First-principles data

- methylated amorphous SiO2 (a model of SiOCH), with 2.8 Si-CH3 and 1.4 OH per nm², MoO2Cl2 adsorbed on a full inhibitor layer of trimethoxy(propyl)silane (bound by Si(nPr)(OMe)3 + H* → SiC5H13O2* + CH4O; 0.7 per nm²), 1.45 nm² cell: rev-vdW-DF2//r2SCAN+rVV10 (remark: not checked against measurements; one patch of a glass that a learned potential made; the slab may have a lower form) energy of molecular adsorption, with negative values meaning bound -0.43 eV
- NH2/NH-terminated amorphous Si3N4 (4.3 NH2/nm², 4.3 NH/nm²), (cyclopentadienyl)tris(dimethylamido)hafnium adsorbed on a full inhibitor layer of butylamine (bound by BuNH2 → C4H11N*; 1.7 per nm²), less one molecule per cell,, supercell area of 1.16 nm²: rev-vdW-DF2//r2SCAN+rVV10 (remark: not checked against measurements; one patch of a glass that a learned potential made; the slab has a lower form) energy of molecular adsorption, with negative values meaning bound -1.06 eV
- amorphous Al2O3 with 7.2 OH per nm², MoCl5 adsorbed on a full inhibitor layer of dichlorodimethylsilane (bound by SiMe2Cl2 + H* → SiC2H6Cl* + HCl; 3.6 per nm²), less one molecule per cell,, 1.11 nm² cell: rev-vdW-DF2//r2SCAN+rVV10 (remark: not checked against measurements; one patch of a glass that a learned potential made; the slab has a lower form) energy of molecular adsorption, with negative values meaning bound -0.56 eV
- OH-terminated amorphous HfO2 (6.7 OH nm⁻²), FC6H4NH2 adsorbed, supercell area of 1.19 nm²: optB88-vdW//r2SCAN+rVV10 (remark: not checked against measurements; one patch of a glass that a learned potential made) energy of molecular adsorption, with negative values meaning bound -1.43 eV